Simulation summary

Calculations on H6IrPbRb (F-43m, no. 216) with at 0 K, r2SCAN yield a largest clamped electro-optic coefficient of 93.41 pm/V, a constant-strain EO figure of merit n³r in the most favorable direction of 1026.3 pm/V and a largest clamped electro-optic figure of merit n³r/ε with ε along the field of 18.53 pm/V.